We ran vdW-DF2 on CN on clean Cu(111) (non-dissociative adsorption, θ = 1.14 nm⁻²) and found that its shortest adsorbate–surface C–Cu distance is 2.12 angstrom.